HISS gives Nb2Ru in P-3m1 (at 2 GPa) a lowest ω_opt(Γ) (< 0 if imaginary) of 197.3 cm-1.
r2SCAN gives AgGaHg2Se4 in I-42m a lowest ω_opt(Γ) (< 0 if imaginary) of 18.36 cm-1.
PET-MAD-S 1.6 (machine-learned potential) predicts that Sn5C4Si3 in P3m1 has an atomic volume of 17.5 Å³ per atom.
PBEsol gives BaPb2SnTe4 in P2/m (remark: doubtful) a directionally averaged hole effective mass (harmonic mean) of 0.171 m0.
HSE06 predicts that IrRh in P-3m1 has a DOS within ~0.2 eV of EF of 1.148 states/eV per atom and a Fermi velocity averaged over the Fermi surface of 5.065 10⁵ m/s.
PET-OMat-S (machine-learned potential) gives Ti2Ge5C7 in R3m (+2.4% biaxial strain in the (0001) plane) an atomic volume of 13.0 Å³ per atom.
HSE06 gives PtTa2Ti3 in R-3m a DOS within ~0.2 eV of EF of 0.348 states/eV per atom.
r2SCAN predicts that AuBa2Cu in Fm-3m (remark: without LO-TO splitting) has an ω_max(Γ) of 86 cm-1.
r2SCAN gives GeSiTi in Imm2 a DOS within ~0.2 eV of EF of 0.469 states/eV per atom, a Fermi velocity averaged over the Fermi surface of 6.316 10⁵ m/s, a direction-averaged Drude plasma frequency of 6.201 eV and a direction-averaged ρλ of 9.441 10⁻¹⁶ Ω m².
PET-OMat-S (machine-learned potential) gives Al2Mn3Zr in P4/mmm (remark: doubtful: it relaxed to a cell whose proportions differ from the given one's by over 8%) a Hill shear modulus of 34.10 GPa, a polycrystalline Young's modulus (Hill) of 92.06 GPa, a c11 of 120.6 GPa, a c12 of 115.2 GPa, a c13 of 62.30 GPa and a c33 of 201.2 GPa.
r2SCAN+D3(BJ) gives As4Se3 (tetraarsenic triselenide) in R-3m an atomic volume of 22.8 Å³ per atom.
r2SCAN gives AgCuFr2Te4Ti in C222 (remark: doubtful) a directionally averaged hole effective mass (harmonic mean) of 1.024 m0.
PBEsol predicts that Ge2SSe3Sn2 in Pmm2 (remark: without LO-TO splitting) has an ω_max(Γ) of 195 cm-1.
PBEsol predicts that S2Sc2Se2Sn in Cm has a B0 of 51 GPa.
PET-OMat-S (machine-learned potential) gives Ga6InZn in P4/mmm (remark: without LO-TO splitting) an ω_max(Γ) of 137 cm-1.
LDA gives BaBr3H3O3Sr2 in R3 a ⟨ε∞⟩ of 3.259, an orientationally averaged refractive index in the long-wavelength limit of 1.805 and a birefringence (ne − no) of -0.050.